Computed values

According to ωB97M-V/SMD//B3LYP-D4, the reaction of H₃O⁺(aq) with the InP model cluster InCl₂(H₂O)-PH₂ that hydrolyzes the In–P bond (3 additional explicit water molecules, 1 M etchant, hydrolysis) (remark: this method missed its lab check; includes the metal's uptake of water; the metal may hold too few waters) has an electronic energy of the reactant complex relative to the separated reactants of -42.7 kJ/mol, an electronic energy of the first transition state relative to the separated reactants (H transfer) of 13.5 kJ/mol, an electronic energy of the intermediate relative to the separated reactants (with the bond whole and no new group other than water on the metal) of -68.9 kJ/mol, an electronic energy of the second transition state relative to the separated reactants (In-P breaks) of -47.7 kJ/mol and an electronic energy of the product complex relative to the separated reactants of -61.7 kJ/mol.
According to PBEsol ΔSCF on r²SCAN+rVV10 geometries, a surface O atom (bonded to 3 La, and to Si of the adsorbate; 0.1 Å below the adsorbate-free surface's top heavy atom) beside the adsorbed product of the step O-H* + SiMe3(NMe2) → O-SiMe3* + HNMe2 on hydroxylated hexagonal La₂O₃(0001) (10.0 OH/nm²) (surface concentration Γ = 0.83 nm⁻²) (remark: its lab check passed, but had no case like this; one of several forms of this termination; the surface is metastable, as it has a lower form; the product may have lower forms; a little less sure, as it converged slowly) has a core-level O 1s binding energy (from the vacuum level of the adsorbate-free surface, calibrated to one measured line) of 533.96 eV.
According to harmonic transition-state theory on RPBE//rev-vdW-DF2, the Langmuir–Hinshelwood step SiF* + H* → HF* + Si* on Si-terminated NiSi₂(111) has a log10 of the forward rate constant in s⁻¹ (200 °C, per site at unit coverages) of -5.7, a log10 of the forward rate constant in s⁻¹ (300 °C, per site at unit coverages) of -2.4, a log10 of the forward rate constant in s⁻¹ (400 °C, per site at unit coverages) of -0.1 and a log10 of the backward rate constant in s⁻¹ (300 °C, per site at unit coverages) of 3.8.
According to DFT (r2SCAN), iron in an interstitial position (Feᵢ) in 4H-carborundum (polytype 4H, charge state 0, 2 unpaired e⁻) (remark: rough, as an atom is too loosely held to be harmonic) has a stretching force constant between Fe and Si (the 5th to 6th nearest Si) of 5.4 eV/Å².
According to transition-state theory on rev-vdW-DF2//r²SCAN+rVV10, (cyclopentadienyl)tris(dimethylamido)hafnium adsorbed on a full inhibitor layer of methanethiol (bound by MeSH → CH3S* + ½ H2; 6.1 per nm²), less one molecule per cell, on bare Cu(111) (1.48 nm² cell) (remark: not checked against measurements; with estimated vibrations) has a Arrhenius activation energy of molecular desorption (250 °C) of 0.65 eV, a log10 of the rate constant of molecular desorption in s⁻¹ (150 °C) of 11.3 and a log10 of the rate constant of molecular desorption in s⁻¹ (250 °C) of 12.8.
At the B2GP-PLYP-D3(BJ)//ωB97X-D3(BJ) level, the gas-phase ion-pair formation e⁻ + HfH(NMe2)2 → Hf(NMe2)2⁺ + H⁻ + e⁻ (remark: not checked against measurements) shows a thermochemical threshold energy at 0 K of 8.11 eV.
At the DFT (r2SCAN) level, an In atom (bonded to 5 O; 3.26 Å from the defect) at an O vacancy holding two H (charge +2; as one H on metal and a hydroxyl; the missing O was bonded to 4 In; nearest metals In at 2.1 Å, In at 2.3 Å, In at 2.6 Å, In at 2.6 Å and In at 3.3 Å) in amorphous In-Ga-Zn-O (In:Ga:Zn = 4:2:3) (remark: not checked against measurements; a learned potential made the glass; without the cell's charged background, about 0.2 eV higher per unit of positive charge; with the core hole its sign may differ) shows an initial-state In 1s binding-energy shift (relative to its element's mean in the defect-free film) of 0.10 eV and an initial-state In 1s binding-energy shift (relative to the same atom without the defect) of 0.19 eV.
According to LAK + Boltzmann transport, Si-terminated MnP-type NiSi(001) with a flat, clean surface (cut with its top layer 0.59 Å above the next (Ni) layer, 103 Å² surface cell) (remark: the same calculation in r2SCAN missed its lab check on pure metals; the bare face reconstructs in this cell) has a diffuseness 1 - p of electron scattering (share of drift momentum lost, 0 if specular) of 0.421, an added resistivity times thickness per surface of a thick film (averaged over current directions) of 7.55 μΩ cm nm, an added resistivity times thickness per surface of a thick film (current along [010]) of 8.56 μΩ cm nm, an added resistivity times thickness per surface of a thick film (current along [100]) of 6.50 μΩ cm nm, a diffuseness 1 - p of electron scattering (share of drift momentum lost, 0 if specular) (before relaxation) of 0.170 and an added resistivity times thickness per surface of a thick film (if it were fully diffuse) of 17.95 μΩ cm nm.
At the HSE06 on r²SCAN geometries level, an O atom (neighbours Ga at 1.87 Å (which has 4 O), Ga at 1.92 Å (4 O), Ga at 2.07 Å (5 O); 2.29 Å from the defect) at an O vacancy (charge +1; the missing O was bonded to 3 Ga; nearest metals Ga at 1.7 Å, Ga at 2.0 Å, Ga at 2.3 Å, Ga at 3.1 Å and Ga at 3.2 Å) in amorphous Ga₂O₃ (remark: a learned potential made the glass; this form is never the stable one in HSE06) shows a net s spin on the atom (in its PAW sphere) of 0.008 electrons and a net p spin on the atom (in its PAW sphere) of 0.031 electrons.
According to transition-state theory on HSE06-D3(BJ)//r²SCAN+rVV10, MoCl5 adsorbed on a full inhibitor layer of phenylphosphonic acid (bound by PhPO3H2 + OH* → PC6H6O3* + H2O; 3.4 per nm²), less one molecule per cell, on amorphous SiO₂ with 4.1×10¹⁴ OH/cm² (1.45 nm² supercell, gas pressure 10 Pa) (remark: not checked against measurements; one patch of a glass that a learned potential made; the slab has a lower form; with estimated vibrations) has a log10 of the equilibrium fractional coverage by the intact molecule, ignoring reactions (400 °C) of -0.1.
According to B3LYP-D4/C-PCM, F⁻-induced Si–Si bond scission in the silicon model cluster SiHF₂–SiH₃ in water (3 additional explicit water molecules, 1 M etchant, associative mechanism) (remark: this method missed its lab check) has a Gibbs energy rise at 25 °C (between the two points that set ωB97M-V's barrier) of 89.0 kJ/mol.
At the r²SCAN+rVV10 level, layered hexagonal (held flat) GaN with Zn on 25% of the cation sites and Nb on 12.5% of the cation sites (stress-free, one quasi-random Ga30Zn12Nb6N48 cell) (remark: not checked against measurements) shows an energy relative to the wurtzite phase of 276.7 meV per formula unit.
According to RPBE//rev-vdW-DF2, breakdown of CC(O)CC(C)O already adsorbed on molybdenum (321) into CC(O)CCO* and adsorbed C (remark: not checked against measurements) has a reaction energy (each species adsorbed separately) of -0.10 eV.
At the r²SCAN+rVV10 on rev-vdW-DF2 geometries level, an ordered monolayer of the sulfonic acid C10H5F17O3S (R-SO3H → RSO3* + H*, R = 1H,1H,2H,2H-perfluorodecyl, H* on a surface anion) on bare monoclinic WO3(001) (3.69 molecules per nm², 2 per cell) (remark: this kind of calculation missed its lab check; such changes were mostly too negative; protons moved, so the layer isn't quite the equation's product) shows a change in work function on coating (the step in the vacuum level, with no band bending) of 0.16 eV.
At the PBEsol on HSE06 geometries level, a vacancy of Al next to a vacancy of O in theta-Al2O3 (C2/m) (charge 0, spin 1/2, on the Al site with 4 O at a mean 1.77 Å and the O site with 3 Al at a mean 1.83 Å, about Cs symmetry, nucleus: Al with 6 O at 1.88 to 1.96 Å, part of the defect, 3.6 Å from the atom with the most spin) (remark: the isotropic part lacks core polarization) shows an isotropic ²⁷Al hyperfine coupling a of -3.53 MHz and an axial ²⁷Al hyperfine coupling b (A∥ = a + 2b) of 0.34 MHz.
According to rev-vdW-DF2, the acetylacetonate species Zn(C₂H₅)(acac) adsorbed on the (0001) face of cobalt (acac: acetylacetonate) (remark: a bond is so stretched that an adsorbate may be little more than its pieces; some starts fell apart, so it may be short-lived) has a longest C-O bond length within the adsorbate of 1.36 Å and a C-H bond length within the adsorbate of 1.15 Å.
At the PBEsol ΔSCF on HSE06 geometries level, an O atom (bonded to 1 Si at 1.67 Å and 1 Hf at 1.92 Å with an angle of 137°; bonded to the added Hf; 2.4 Å into the amorphous SiO2 from the interface) at interstitial Hf (charge -2; 1.1 Å into the amorphous SiO2 from the interface) in a stack of monoclinic-phase (001) HfO₂ on top of a-SiO₂ (remark: atoms' shifts narrowly missed their lab check; one small model of the interface; includes a wider rearrangement of the stack; atoms move off their sites) shows a core-level O 1s binding-energy shift (relative to the same atom without the defect) of -2.92 eV, an initial-state part of the O 1s shift (relative to the same atom without the defect) of -1.96 eV and a final-state (screening) part of the O 1s shift (relative to the same atom without the defect) of -0.96 eV.
According to PBEsol ΔSCF on r²SCAN+rVV10 geometries, a surface Si atom (bonded to 3 N, and to F of the adsorbate; 0.4 Å above the adsorbate-free surface's top heavy atom) beside reacted HF (split into F (on Si) and H (on N)) on β-Si₃N₄ (101̄0) surface without adsorbates (surface concentration Γ = 0.76 nm⁻²) (remark: its lab check passed, but had no case like this; other products may be lower) has a core-level Si 2p3/2 binding energy (from the vacuum level of the adsorbate-free surface, calibrated to one measured line) of 108.07 eV and a core-level Si 2p3/2 binding-energy shift (relative to the substrate's own line) of 0.80 eV.
At the HSE06 + one-dimensional multiphonon theory level, a lithium-for-zirconium substitution (LiZr) in monoclinic zirconium(IV) oxide (overall spin moment 1 μB when the defect charge is 0, 0 μB when it is -1) (remark: the host also self-traps holes; from an extrapolated curve; near or past the s-wave limit, so it only shows fast capture; such values missed their lab check badly, and real capture can be far faster) shows a direct multiphonon capture cross-section at 300 K (hole capture at charge -1) of 8.6e-13 cm², a direct multiphonon capture cross-section at 150 K (hole capture at charge -1) of 1.7e-12 cm², a direct multiphonon capture cross-section at 450 K (hole capture at charge -1) of 5.5e-13 cm², a direct multiphonon capture coefficient at 300 K (hole capture at charge -1) of 5.5e-06 cm³/s and an activation energy of the capture cross-section near 300 K (hole capture at charge -1) of -0.03 eV.
At the rev-vdW-DF2 level, an adlayer of IrCp on Si-terminated IrSi(011) (axes b < a < c) (1.57 nm² cell) (remark: not checked against measurements) shows a mean formation energy per adsorbate (0.6 per nm², against Ir(s), CH4(g) and H2(g)) of 4.76 eV, a mean formation energy per adsorbate (1.3 per nm², against Ir(s), CH4(g) and H2(g)) of 4.75 eV, a mean formation energy per adsorbate (1.9 per nm², against Ir(s), CH4(g) and H2(g)) of 4.73 eV, a mean formation energy per adsorbate (2.5 per nm², against Ir(s), CH4(g) and H2(g)) of 4.70 eV, a mean formation energy per adsorbate (3.2 per nm², against Ir(s), CH4(g) and H2(g)) of 5.05 eV and a mean formation energy per adsorbate (3.8 per nm², against Ir(s), CH4(g) and H2(g)) of 5.41 eV.
According to PBE0-D3(BJ), the gas-phase reaction AuMe(SMe2) → AuMe + Me2S has a Au-S distance to the leaving ligand in the reactant of 2.339 Å, a total Wiberg-Mayer bond order to the leaving ligand of 0.34, a relaxed force constant of the bond that breaks of 125 N/m, a Bader charge on the leaving ligand in the reactant of 0.22 e and an electronic dissociation energy to unrelaxed fragments of 142 kJ/mol.
According to RPBE, elemental rhodium (Fm3̄m) (constant hydrostatic P = 8 GPa, tension ∥ [100], other σij relaxed, σ and ε referenced to the state under P alone) (remark: past the first instability in r2SCAN) has a true tensile stress (at 12.5% tensile strain) of 30.0 GPa, a true tensile stress (at 15% tensile strain) of 32.2 GPa, a true tensile stress (at 17.5% tensile strain) of 33.7 GPa, a true tensile stress (at 20% tensile strain) of 34.9 GPa, a true tensile stress (at 22.5% tensile strain) of 36.1 GPa and a true tensile stress (at 25% tensile strain) of 37.1 GPa.
At the r²SCAN+rVV10 level, trimethylindium on a clean tantalum (110) surface (coverage 0.81 per nm², reacted: split into InCH3 (on Ta) and 2 × CH3 (on Ta), 2 In-C bonds opened) (remark: this method missed its lab check; other products may be lower) shows a reactive adsorption energy from the gas (negative if exothermic) of -4.91 eV.
At the r²SCAN + a Boltzmann size-effect model level, bcc wolfram (monocrystalline with (111) top facet, current flow along [101̄], zero surface specularity) shows a thin-film resistivity at 295 K (5 nm thick) of 14.0 μΩ cm, a thin-film resistivity at 295 K (10 nm thick) of 9.50 μΩ cm and a thin-film resistivity at 295 K (20 nm thick) of 7.12 μΩ cm.
At the DLPNO-CCSD(T)/CBS//B3LYP-D4 plus ωB97M-V/SMD solvation level, the aqueous cleavage of the Si-N bond of SiCl(OH)2-NHSiH3 (a cluster model of nitride with leftover Cl) by HF2⁻ (3 further explicit waters, etchant at 1 mol/L) (remark: this method missed its lab check) shows a Gibbs energy of the reactant complex relative to the separated reactants (25 °C) of 9.3 kJ/mol and a Gibbs energy of the product complex relative to the separated reactants (25 °C) of -57.1 kJ/mol.
At the DFT (r2SCAN) level, the oxygen-hydrogen pair (Oᵢ–Hᵢ) in zinc-blende SiGe (ordered alloy phase, net charge +1) (remark: such values missed their lab check; one k-point can split like atoms by about 0.3 eV) shows an initial-state Ge 2p binding-energy shift from the perfect crystal (one atom 2.1 Å from the defect's centre) of 0.93 eV, an initial-state Ge 2p binding-energy shift from the perfect crystal (one atom 2.7 Å from the defect's centre) of 0.18 eV, an initial-state Ge 2p binding-energy shift from the perfect crystal (one atom 3.1 Å from the defect's centre) of 0.44 eV, an initial-state Ge 2p binding-energy shift from the perfect crystal (one atom 3.4 Å from the defect's centre) of 0.16 eV, an initial-state Ge 2p binding-energy shift from the perfect crystal (one atom 3.6 Å from the defect's centre) of 0.35 eV and an initial-state Ge 2p binding-energy shift from the perfect crystal (one atom 3.8 Å from the defect's centre, the lower in value of 2 sorts there) of 0.26 eV.
At the a collision-limit estimate on CCSD(T)//PBE0-D3(BJ) level, the gas-phase reaction Ti(vinyl)(NMe2)3 → Ti(NMe2)3 + vinyl (remark: not checked against measurements) shows a log10 of an upper bound on the high-pressure rate constant in s⁻¹ (200 °C) of -16.9, a log10 of an upper bound on the high-pressure rate constant in s⁻¹ (300 °C) of -10.7 and a log10 of an upper bound on the high-pressure rate constant in s⁻¹ (400 °C) of -6.3.
At the r²SCAN ΔSCF level, the phosphorus-fluorine pair (PN–FN) in α-gallium mononitride (charge +2, atom: F with 4 Ga at 2.17 to 2.24 Å, part of the defect) (remark: such values missed their lab check, which had only other elements) shows a core-level F 1s binding-energy shift (relative to F on N's site at charge +2) of -0.11 eV, an initial-state part of the F 1s shift (relative to F on N's site at charge +2) of -0.07 eV and a final-state (screening) part of the F 1s shift (relative to F on N's site at charge +2) of -0.04 eV.
According to rev-vdW-DF2//r²SCAN+rVV10, the reaction O-H* + InCl3 → O-InCl2* + HCl (first ligand exchange) on hydroxylated (110) face of rutile SnO₂ with 4.7 terminal OH and 4.7 bridging OH per nm² (1.29 nm² surface cell) (remark: not checked against measurements; sensitive to the slab's thickness) has an adsorption energy before reaction (negative if bound) of -1.37 eV and a reaction energy (from the separated reactants to the separated products, at the best site found) of -0.38 eV.
At the DFT (r2SCAN) level, a substitutional yttrium impurity (YC) in cubic diamond (carbon) (lowest-energy structure taken separately for each charge) (remark: the spin is unsure) shows a transition level above valence band (+1/0) of 0.70 eV, a pressure coefficient of the transition level's height above the valence band (+1/0) of 1 meV/GPa and a pressure coefficient of the transition level's depth below the conduction band (+1/0) of 4 meV/GPa.
According to DFT (r2SCAN), the +2 charge state of a peroxide created by self-trapping of holes in a-In-Ga-O (In-to-Ga ratio of 2 to 1) (in the few-Å vicinity of a VBM O atom, initially threefold coordinated by In (2.02, 2.07, 2.14 Å)) (remark: a learned potential made the glass; not checked against measurements, and a related check on crystals missed; a single hole may be bound too weakly; one site in one model) has an effective correlation energy U of -0.30 eV.
According to r²SCAN+rVV10, antipolar orthorhombic (Pbca) Hf0.5Zr0.5O2 with Ge on 6.25% of the cation sites and uncompensated vacancies on 1.56% of the O sites (stress-free, one quasi-random Hf15Zr15Ge2O63 cell) (remark: not checked against measurements) has an energy relative to the polar Pca21 phase of -9.2 meV per formula unit.